NiVO3 (space group #12) | DFT-r2SCAN | computed band gap 1.27 eV
RaBa2Br6 (space group #189) | DFT-HSE06 | computed band gap 4.97 eV